Calculations on NHNH_ad → 2 NH_ad on Ir(100) with harmonic transition-state theory on RPBE//rev-vdW-DF2 yield a log10 k_fwd (s⁻¹) at 200 °C of 8.4, a log10 k_fwd (s⁻¹) at 300 °C of 9.3, a log10 k_fwd (s⁻¹) at 400 °C of 9.9, a log10(k_rev/s⁻¹) at 300 °C, per site at unit coverages of 3.8 and a log10 of the reaction probability per incident gas molecule at 300 °C of 0.0.
With HSE06 on r²SCAN geometries, we obtain for an O atom (bonded to 2 In and 2 Zn; 3.82 Å from the defect) at interstitial H (charge +1; as a hydroxyl; nearest metals Zn at 2.5 Å, Zn at 2.5 Å, In at 2.6 Å, Zn at 2.9 Å and Zn at 2.9 Å) in amorphous In-Zn oxide (In:Zn = 1:1) (remark: such values missed their lab check; a learned potential made the glass) a ¹⁷O quadrupole coupling constant (C_Q) of 2.08 MHz.
With GGA-PBEsol, we obtain for rutile TiO2 with 1 Dy for Ti and 1 interstitial H in 16 formula units (lowest arrangement found, stress-free, space group P1, the ideal rutile cell's axes a ≤ b) (remark: not checked against measurements; the rutile cell can't hold a distortion that may lower it) a lattice parameter a of 4.590 Å, a unit-cell edge length b of 4.668 Å, a cell length c of 2.983 Å, a cell volume per formula unit of 31.96 Å³ and a maximum lattice angle deviation from 90° of 1.0 °.
Calculations on a pair made of Si incorporated on the Al sublattice and Hf incorporated on the Al sublattice in sapphire (Al2O3) (charge -1, spin 1/2, about C3 symmetry, nucleus: Al with 6 O at 1.84 to 1.99 Å, 3.23 Å from the atom with the most spin, mean of 3 alike) with r²SCAN on HSE06 geometries (remark: this charge is never the stable one; the isotropic part lacks core polarization) yield a ²⁷Al isotropic hyperfine coupling constant of -3.80 MHz and an axial part b of the aluminum-27 hyperfine interaction (A∥ = A_iso + 2b) of 0.53 MHz.